Tb3Ni6Ga2 (Im-3m) was studied in DFT (r2SCAN), where its ΔHf equals -0.54 eV per atom. CdEu2Tl (Fm-3m) was studied in DFT (r2SCAN), where its ΔHf equals -0.48 eV per atom. Within DFT (r2SCAN), Mg3AuZn2 (P4/mmm) is found to have a ΔHf of -0.26 eV per atom. CoIn8 (P-62m) was studied in DFT (r2SCAN), where its ΔHf equals 0.04 eV per atom. AgAuBa6Pt (P-31c) was studied in DFT (r2SCAN), where its ΔHf equals -0.49 eV per atom. IrMnRh14 (P4/mmm) was studied in DFT (r2SCAN), where its ΔHf equals -0.06 eV per atom. BaLa2P (R-3m) was studied in r2SCAN+rVV10, where its ΔHf equals -0.81 eV per atom. Within DFT (r2SCAN), HfFeSi (P-62m) is found to have a ΔHf of -0.67 eV per atom. Within r2SCAN+rVV10, AtBr2Na (R-3m) is found to have a ΔHf of -0.92 eV per atom. Ge2InSr6 (Immm) was studied in DFT (r2SCAN), where its ΔHf equals -0.52 eV per atom. Cs2CuBr4 (Pnma) was studied in r2SCAN+rVV10, where its ΔHf equals -1.38 eV per atom. AcBr6KTl2 (P2_1/c) was studied in r2SCAN+rVV10, where its ΔHf equals -1.68 eV per atom. Within DFT (r2SCAN), Pt3YZn2 (P6/mmm) is found to have a ΔHf of -0.86 eV per atom. Within r2SCAN+rVV10, BaS3Ti (P2_1/m) is found to have a ΔHf of -1.94 eV per atom. NiSr3 (Pnma) was studied in DFT (r2SCAN), where its ΔHf equals 0.09 eV per atom. Within r2SCAN+rVV10, AuBiSb2 (C2/m) is found to have a ΔHf of 0.01 eV per atom. CaGaNi2 (P6_3/mmc) was studied in DFT (r2SCAN), where its ΔHf equals -0.38 eV per atom. Within DFT (r2SCAN), AlIr2La2 (Cmce) is found to have a ΔHf of -0.85 eV per atom. Within DFT (r2SCAN), HfCoAs2 (P4/nmm) is found to have a ΔHf of -0.61 eV per atom. Within DFT (r2SCAN), CaGa6Sc5 (C2/m) is found to have a ΔHf of -0.59 eV per atom. Within DFT (r2SCAN), Ti3Mn2RuSi3 (Amm2) is found to have a ΔHf of -0.71 eV per atom. Within DFT (r2SCAN), NNb2O5Sr2 (P4/mmm) is found to have a ΔHf of -2.84 eV per atom. CaCo3Ge2 (P6/mmm) was studied in DFT (r2SCAN), where its ΔHf equals -0.19 eV per atom. Co3Mn2V (Cmmm) was studied in DFT (r2SCAN), where its ΔHf equals -0.22 eV per atom. Within DFT (r2SCAN), BaGeIn2Pd (I4mm) is found to have a ΔHf of -0.65 eV per atom. Within DFT (r2SCAN), F6KTl3 (P2_1/c) is found to have a ΔHf of -2.21 eV per atom. Cs4F5Rb (I4/m) was studied in DFT (r2SCAN), where its ΔHf equals -2.85 eV per atom. Within DFT (r2SCAN), Au3Ca2Ga4Pt (P-4m2) is found to have a ΔHf of -0.68 eV per atom. CdFH (Fmmm) was studied in r2SCAN+rVV10, where its ΔHf equals -1.18 eV per atom. Within DFT (r2SCAN), Ba8CaMg2 (Immm) is found to have a ΔHf of 0.03 eV per atom. Within r2SCAN+U+rVV10, CuSb2F12 (P-1) is found to have a ΔHf of -2.36 eV per atom. Al4FeIr3 (P4/mmm) was studied in DFT (r2SCAN), where its ΔHf equals -0.84 eV per atom.